First-principles data

At the LAK on r2SCAN geometries level, an H atom (neighbours In at 2.00 Å (which has 4 O), In at 2.01 Å (5 O), In at 2.32 Å (4 O); nearest O at 2.64 and 2.70 Å) at interstitial H (charge -1; as H on metal; nearest metals In at 2.0 Å, In at 2.0 Å, In at 2.3 Å, Zn at 3.0 Å and Zn at 3.0 Å) in amorphous In-Ga-Zn oxide (In:Ga:Zn = 4:2:3) (remark: such values missed their lab check, which had only other elements; a learned potential made the glass; usually not the lowest form at this charge; includes a lasting rearrangement of the glass) shows a quadrupolar coupling C_Q(²H) of 0.041 MHz and an electric field gradient asymmetry parameter of 0.59. According to LAK on r2SCAN geometries, an H atom (of a hydroxyl; nearest O at 0.969 and 2.46 Å; its O has Zn at 1.99 Å (which has 4 O), In at 2.23 Å (6 O), In at 2.35 Å (7 O)) at interstitial H (charge -1; as a hydroxyl; nearest metals Zn at 2.3 Å, In at 2.6 Å, In at 2.7 Å, In at 3.0 Å and In at 3.0 Å) in a-In–Ga–Zn–O with cation ratio In:Ga:Zn = 2:1:1 (remark: such values missed their lab check, which had only other elements; a learned potential made the glass; it may ionize in a larger cell; metals trap two of the electrons, and in HSE06 such forms are almost never as stable as charge +1) has a quadrupolar coupling C_Q(²H) of 0.293 MHz and an electric field gradient asymmetry parameter of 0.04. At the HSE06 on r2SCAN geometries level, an H atom (of a hydroxyl; nearest O at 0.990 and 1.88 Å; its O has In at 2.26 Å (which has 6 O), In at 2.32 Å (5 O), In at 2.41 Å (6 O)) at interstitial H (charge +1; as a hydroxyl; nearest metals In at 2.6 Å, In at 2.7 Å, In at 2.9 Å, In at 3.0 Å and In at 3.2 Å) in amorphous In-Zn mixed oxide with a molar In-to-Zn ratio of 5:1 (remark: such values missed their lab check, which had only other elements; a learned potential made the glass) shows a quadrupolar coupling C_Q(²H) of 0.226 MHz and an electric field gradient asymmetry parameter of 0.09. At the HSE06 on r2SCAN geometries level, an H atom (neighbours In at 1.79 Å (which has 4 O), In at 2.13 Å (5 O); nearest O at 2.63 and 2.78 Å) at an O vacancy holding two H (charge 0; as two H on metals; the missing O was bonded to 2 In, 1 Ga and 1 Zn; nearest metals In at 2.0 Å, Ga at 2.3 Å, In at 2.5 Å, Zn at 2.5 Å and Zn at 3.4 Å) in low-density amorphous InGaZnO$_{4}$ (4.75 g/cm³) (remark: such values missed their lab check, which had only other elements; a learned potential made the glass) shows a quadrupolar coupling C_Q(²H) of 0.059 MHz and an electric field gradient asymmetry parameter of 0.24. At the LAK on r2SCAN geometries level, an H atom (neighbours In at 1.84 Å (which has 4 O), In at 1.94 Å (4 O); nearest O at 2.47 and 2.66 Å) at an O vacancy holding two H (charge 0; as two H on metals; the missing O was bonded to 4 In; nearest metals In at 2.2 Å, In at 2.2 Å, In at 2.2 Å, In at 2.3 Å and In at 3.7 Å) in a-In–Ga–Zn–O with cation ratio In:Ga:Zn = 4:1:1 (remark: such values missed their lab check, which had only other elements; a learned potential made the glass; includes a lasting rearrangement of the glass) shows a quadrupolar coupling C_Q(²H) of 0.069 MHz and an electric field gradient asymmetry parameter of 0.29. According to LAK on r2SCAN geometries, an H atom (of a hydroxyl; nearest O at 0.997 and 1.76 Å; its O has Zn at 1.92 Å (which has 4 O), Zn at 2.07 Å (4 O), Zn at 2.09 Å (4 O)) at interstitial H (charge +1; as a hydroxyl; nearest metals Zn at 2.3 Å, Zn at 2.4 Å, Zn at 2.5 Å, Zn at 2.7 Å and Zn at 3.0 Å) in amorphous Ga-Zn mixed oxide with a molar Ga-to-Zn ratio of 1:5 (remark: such values missed their lab check, which had only other elements; a learned potential made the glass) has a quadrupolar coupling C_Q(²H) of 0.202 MHz and an electric field gradient asymmetry parameter of 0.04. At the HSE06 on r2SCAN geometries level, an H atom (of a hydroxyl; nearest O at 0.972 and 2.95 Å; its O has Zn at 2.17 Å (which has 5 O), In at 2.28 Å (6 O), In at 2.30 Å (6 O)) at interstitial H (charge -1; as a hydroxyl; nearest metals In at 2.3 Å, In at 2.7 Å, Zn at 2.8 Å, In at 2.8 Å and Zn at 3.0 Å) in amorphous In-Zn mixed oxide with a molar In-to-Zn ratio of 1:1 (remark: such values missed their lab check, which had only other elements; a learned potential made the glass; it may ionize in a larger cell; metals trap two of the electrons, and in HSE06 such forms are almost never as stable as charge +1; includes a lasting rearrangement of the glass) shows a quadrupolar coupling C_Q(²H) of 0.294 MHz and an electric field gradient asymmetry parameter of 0.03. At the r2SCAN level, an H atom (neighbours In at 1.77 Å (which has 4 O), In at 2.08 Å (5 O); nearest O at 2.47 and 2.48 Å; H at 2.09 Å) at an O vacancy holding two H (charge 0; as two H on metals; the missing O was bonded to 3 In and 1 Zn; nearest metals In at 2.1 Å, Zn at 2.1 Å, In at 2.2 Å, In at 2.6 Å and Zn at 2.9 Å) in amorphous In-Zn mixed oxide with a molar In-to-Zn ratio of 1:3 (remark: such values missed their lab check, which had only other elements; a learned potential made the glass) shows a quadrupolar coupling C_Q(²H) of 0.050 MHz and an electric field gradient asymmetry parameter of 0.67. According to r2SCAN, an H atom (neighbours Zn at 1.60 Å (which has 3 O), In at 2.25 Å (4 O); nearest O at 2.44 and 2.56 Å) at interstitial H (charge -1; as H on metal; nearest metals Zn at 1.6 Å, In at 2.3 Å, In at 2.5 Å, Zn at 2.8 Å and In at 3.1 Å) in amorphous In-Zn mixed oxide with a molar In-to-Zn ratio of 1:2 (remark: such values missed their lab check, which had only other elements; a learned potential made the glass; the structure isn't a minimum in HSE06; usually not the lowest form at this charge; includes a lasting rearrangement of the glass) has a quadrupolar coupling C_Q(²H) of 0.047 MHz and an electric field gradient asymmetry parameter of 0.38. At the r2SCAN level, an H atom (of a hydroxyl; nearest O at 1.006 and 1.57 Å; its O has Ga at 2.00 Å (which has 6 O), Ga at 2.00 Å (5 O), Ga at 2.32 Å (5 O)) at interstitial H (charge +1; as a hydroxyl; nearest metals Ga at 2.4 Å, Ga at 2.5 Å, Ga at 2.6 Å, Ga at 2.6 Å and Ga at 2.7 Å) in amorphous Ga$_{2}$O$_{3}$ (a-Ga$_{2}$O$_{3}$) (remark: such values missed their lab check, which had only other elements; a learned potential made the glass) shows a quadrupolar coupling C_Q(²H) of 0.173 MHz and an electric field gradient asymmetry parameter of 0.01. According to HSE06 on r2SCAN geometries, an H atom (neighbours Ga at 1.70 Å (which has 3 O), Ga at 1.72 Å (3 O); nearest O at 2.67 and 2.73 Å) at an O vacancy holding two H (charge +2; as one H on metal and a hydroxyl; the missing O was bonded to 1 In and 2 Ga; nearest metals Ga at 1.8 Å, Ga at 1.9 Å, In at 2.4 Å, Ga at 3.4 Å and In at 3.8 Å) in amorphous In-Ga oxide (In:Ga = 1:1) (remark: such values missed their lab check, which had only other elements; a learned potential made the glass) has a quadrupolar coupling C_Q(²H) of 0.086 MHz and an electric field gradient asymmetry parameter of 0.27. At the LAK on r2SCAN geometries level, an H atom (of a hydroxyl; nearest O at 0.985 and 2.14 Å; its O has Ga at 2.01 Å (which has 5 O), Zn at 2.14 Å (4 O), In at 2.33 Å (6 O)) at interstitial H (charge +1; as a hydroxyl; nearest metals Ga at 2.5 Å, Zn at 2.7 Å, In at 2.8 Å, Ga at 3.4 Å and Ga at 3.4 Å) in a-In–Ga–Zn–O with cation ratio In:Ga:Zn = 1:3:2 (remark: such values missed their lab check, which had only other elements; a learned potential made the glass) shows a quadrupolar coupling C_Q(²H) of 0.242 MHz and an electric field gradient asymmetry parameter of 0.03. According to r2SCAN, an H atom (of a hydroxyl; nearest O at 1.000 and 1.71 Å; its O has In at 2.14 Å (which has 5 O), In at 2.20 Å (6 O), In at 2.60 Å (5 O)) at an O vacancy holding two H (charge +2; as one H on metal and a hydroxyl; the missing O was bonded to 3 In and 1 Zn; nearest metals In at 2.1 Å, In at 2.1 Å, In at 2.6 Å, Zn at 2.7 Å and In at 3.6 Å) in amorphous In-Ga-Zn oxide (In:Ga:Zn = 5:1:3) (remark: such values missed their lab check, which had only other elements; a learned potential made the glass; includes a lasting rearrangement of the glass) has a quadrupolar coupling C_Q(²H) of 0.196 MHz and an electric field gradient asymmetry parameter of 0.01. At the r2SCAN level, an H atom (neighbours Ga at 1.61 Å (which has 3 O), In at 2.04 Å (5 O); nearest O at 2.56 and 2.68 Å; H at 2.19 Å) at an O vacancy holding two H (charge 0; as two H on metals; the missing O was bonded to 1 In, 1 Ga and 2 Zn; nearest metals Ga at 1.9 Å, Zn at 2.1 Å, Zn at 2.1 Å, In at 2.4 Å and Zn at 3.3 Å) in a-In–Ga–Zn–O with cation ratio In:Ga:Zn = 2:1:3 (remark: such values missed their lab check, which had only other elements; a learned potential made the glass) shows a quadrupolar coupling C_Q(²H) of 0.089 MHz and an electric field gradient asymmetry parameter of 0.03. According to LAK on r2SCAN geometries, an H atom (neighbours Ga at 1.76 Å (which has 2 O), In at 2.05 Å (5 O); nearest O at 2.72 and 2.77 Å) at an O vacancy holding one H (charge -1; as H on metal; the missing O was bonded to 3 In and 1 Ga; nearest metals In at 2.1 Å, Ga at 2.2 Å, In at 2.5 Å, In at 2.7 Å and In at 3.7 Å) in amorphous In-Ga mixed oxide with a molar In-to-Ga ratio of 3:1 (remark: such values missed their lab check, which had only other elements; a learned potential made the glass; it may ionize in a larger cell; metals trap two of the electrons, and in HSE06 such forms are almost never as stable as charge +1) has a quadrupolar coupling C_Q(²H) of 0.055 MHz and an electric field gradient asymmetry parameter of 0.11. At the LAK on r2SCAN geometries level, an H atom (neighbours Ga at 1.59 Å (which has 3 O), In at 2.29 Å (4 O); nearest O at 2.61 and 2.75 Å) at an O vacancy holding two H (charge 0; as two H on metals; the missing O was bonded to 2 In and 1 Ga; nearest metals Ga at 1.8 Å, In at 2.1 Å, In at 2.4 Å, Ga at 3.4 Å and Zn at 3.5 Å) in amorphous In-Ga-Zn oxide (In:Ga:Zn = 3:1:2) (remark: such values missed their lab check, which had only other elements; a learned potential made the glass) shows a quadrupolar coupling C_Q(²H) of 0.075 MHz and an electric field gradient asymmetry parameter of 0.19.